DFT results

| Compound | Symmetry | Case | Theory | Remark | Result |
|---|---|---|---|---|---|
| amorphous HfO₂ film on a monolayer of WSe₂ | - | O atom (bonded to 1 Se at 1.72 Å and 1 Hf at 2.12 Å with an angle of 155°; 0.0 Å from the defect's centre; 0.3 Å into the amorphous HfO2 from the interface) at an O dangling bond (backed by one Hf) (charge +1; 0.3 Å into the amorphous HfO2 from the interface) in a stack | HSE06 ΔSCF on HSE06+D3(BJ) geometries | atoms' shifts narrowly missed their lab check; one small model of the interface; includes a wider rearrangement of the stack; atoms move off their sites | O 1s chemical shift from the average binding energy in the bulk-like region of the amorphous HfO₂ in the absence of the defect 0.39 eV |
| SiO2 on relaxed Si0.75Ge0.25(001) | - | Ge atom (bonded to 3 Si at 2.34 to 2.42 Å; 0.0 Å from the defect's centre; 0.6 Å into the Si0.75Ge0.25 from the interface) at a Ge dangling bond (backed by three Si) (charge 0; spin moment 1 μB; 0.6 Å into the Si0.75Ge0.25 from the interface) in a stack | HSE06 | one small model of the interface; the alloy is an ordered stand-in | ground-state Ge partial charge from intrinsic atomic orbitals -0.09 e |
| Al3Hf | I4/mmm | free-standing 2.96 nm thick (101) film, D022 structure, 33 atomic layers, both faces Al-terminated and cut 0.90 Å above the next Al layer, 300 K, current along [010] | PBEsol on rescaled r2SCAN geometries | not checked against measurements; partly reconstructed from the ideal cut | ballistic conductance per width G/W at -0.2 eV relative to the Fermi level 18.4 G₀/nm; ballistic conductance per width G/W at -0.1 eV relative to the Fermi level 17.2 G₀/nm; ballistic conductance per width G/W at +0.1 eV relative to the Fermi level 14.9 G₀/nm; ballistic conductance per width G/W at +0.2 eV relative to the Fermi level 13.9 G₀/nm |
| 2H-tungsten diselenide | P6₃/mmc | chlorine–vacancy complex (Cl(Se)–V(Se)), 2H polytype, at the measured lattice, charge 0, C1 symmetry, local vibrational mode: the only one | r²SCAN | may lie within the host's longitudinal optical band | harmonic vibrational wavenumber 319 1/cm |
| rutile GeO2 | P42/mnm | Hg on Ge's site, net spin 1 μB at charge +1 and 2 μB at charge 0 | HISS | such values missed their lab check | relaxation energy in charge state +1, from the equilibrium geometry of charge state 0 0.97 eV; electron–phonon coupling strength (Huang–Rhys factor) in charge state +1, from the geometry of charge state 0 14; effective harmonic phonon energy of the q = +1 potential energy curve in the +1/0 configuration coordinate diagram 63 meV; relaxation energy in charge state 0, from the equilibrium geometry of charge state +1 1.11 eV; electron–phonon coupling strength (Huang–Rhys factor) in charge state 0, from the geometry of charge state +1 16; effective harmonic phonon energy of the q = 0 potential energy curve in the +1/0 configuration coordinate diagram 63 meV |
| aqueous cleavage of the Si-O bond of the silicon oxynitride cluster model Si(NH₂)₂(OH)-OSiH₃ by HF with H₃PO₄ | - | microsolvated by 3 additional H2O, c(preassociated etchant) = 1 mol/L, associative path | ωB97M-V/SMD//B3LYP-D4 | this method missed its lab check | electronic energy ΔE of the prereaction complex referenced to the free reactants -69.4 kJ mol⁻¹; electronic energy of INT1 (adduct) relative to the isolated reactants -129.0 kJ mol⁻¹; electronic energy of the second saddle point (H transfer) relative to the separated-reactant asymptote -123.5 kJ mol⁻¹; ΔE_el(separated reactants → adduct IM2) -163.8 kJ mol⁻¹; electronic energy of transition state 3, where the silicon–oxygen bond forms, relative to infinitely separated reactants -132.6 kJ mol⁻¹; relative electronic energy of intermediate 3 (adduct, separated reactants as zero) -170.8 kJ mol⁻¹ |
| Sc/W co-doped tetragonal HfO₂ (P42/nmc) with 12.5% Sc and 6.25% W on the cation sites | - | 0 GPa, Hf₂₆Sc₄W₂O₆₄ quasirandom supercell, single configuration | r2SCAN+rVV10 | the tetragonal cell is distorted, and is tetragonal only on average | effective CN of O 3.3; average first-shell bond length of O 2.111 Å |
| (001)-oriented polar orthorhombic HfO₂ (space group Pca2_1) between short-circuited titanium-terminated TiN(111) electrodes | - | 8 cation planes thick, rock-salt TiN strained to fit the film, abrupt single-domain model, polarization counted from cubic fluorite, with 1/2 O added and 1/2 H added for each outermost cation at its top interface, polarized away from the top interface, at the interface that the polarization points away from | r2SCAN+rVV10 | not checked against measurements | N_contacts/A for Hf(film)–Ti(electrode) 24.2 per nm²; d_min(Hf_film–Ti_electrode) 3.02 Å; interatomic distance averaged over Hf(film)···Ti(electrode) contacts 3.44 Å |
| SiIOCH(CH₂N(CH₃)₂)(CH₃)* → SiOCH(CH₂N(CH₃)₂)(CH₃)* + I* over NiSi(010), Ni/Si termination, axes b < a < c | - | - | RPBE//rev-vdW-DF2 | not checked against measurements | reaction energy with each species adsorbed separately -0.34 eV |
| fluorinated β-Ga₂O₃(010) with 11.6 F/nm² | - | ligand transfer F* + AlCl3 → Cl* + AlFCl2, which hands Cl to a top Ga atom (originally bonded to 3 F and 2 O), cell area 1.37 nm² | ωB97M-V//r2SCAN+rVV10 | not checked against measurements; the surface is metastable, as it has a lower form | ΔE_min of the bound states found relative to the separated reactants -3.12 eV; ΔE from the most strongly bound state found to the isolated products 2.51 eV |
| amorphous In-Ga-Zn oxide (In:Ga:Zn = 1:4:1) | - | O atom (bonded to 1 In and 2 Ga; 2.53 Å from the defect) at an O vacancy (charge +2; the missing O was bonded to 2 Ga and 1 Zn; nearest metals Ga at 1.6 Å, Ga at 2.4 Å, Zn at 2.7 Å, Ga at 3.0 Å and Ga at 3.5 Å) | LAK on r2SCAN geometries | such values missed their lab check; a learned potential made the glass; includes a lasting rearrangement of the glass | ¹⁷O C_Q 3.70 MHz |
| decomposition of surface-bound CH₃CH₂I to surface-bound CH₂CH₂I and H on Rh(111) with 5.0 coadsorbed I atoms per nm² | - | A = 1.01 nm² | rev-vdW-DF2 | this method missed its lab check on clean surfaces' barriers; an adsorbed state may be short-lived | transition-state energy relative to the separately adsorbed products 0.49 eV |